Computed values

USbBi (P4/nmm); rVV10; DOS near EF (about ±0.4 eV): 1.875 states/eV per atom; largest local spin magnetic moment μ_spin: 1.991 μB
Nb3Ir (Pm-3n), Cu substituting for Nb, 1 in 24; PBEsol; DOS near EF (about ±0.4 eV): 0.758 states/eV per atom
MnFe₅ (P6/mmm); r2SCAN; DOS near EF (about ±0.4 eV): 1.391 states/eV per atom
SrPd₂GaSi (P4/nmm), In substitutional on Si, 1/8 substitution; MS-PBEl; DOS near EF (about ±0.4 eV): 0.501 states/eV per atom
Zr4CoPd (P4/mcc), neutral Co-on-Pd antisite, 24-atom cell; optPBE-vdW; DOS near EF (about ±0.4 eV): 1.232 states/eV per atom
HfTaTi₂Se₈ (C2/m); rev-vdW-DF2; DOS near EF (about ±0.4 eV): 0.435 states/eV per atom
V₃Au₂ (I4/mmm), neutral vacant Au site, cell size N_atoms = 25; rVV10; DOS near EF (about ±0.4 eV): 0.903 states/eV per atom
YPd₃Ga₄ (P4/mmm); PBEsol; DOS near EF (about ±0.4 eV): 0.470 states/eV per atom
Ba₂InGa₃Ge₄ (P4̄m2), Cd substitutional on In, 1/4 substitution; HSE06; DOS near EF (about ±0.4 eV): 0.267 states/eV per atom
Y₂Co₂Zn (P4/mbm), Cd substitutional on Zn, 1/6 substitution; PBEsol; DOS near EF (about ±0.4 eV): 0.942 states/eV per atom; spin polarization near the Fermi level: -2.51 %
V₁₅Ru (Pm3̄m); HISS; DOS near EF (about ±0.4 eV): 1.140 states/eV per atom
CuIn₆Bi (P4/mmm); r2SCAN; DOS near EF (about ±0.4 eV): 0.406 states/eV per atom